{"formula": "Ru2Ir", "sg": "C2/c", "xc": "LDA", "mean distance from the Ir site to its 12 nearest neighbours [Å]": 2.662}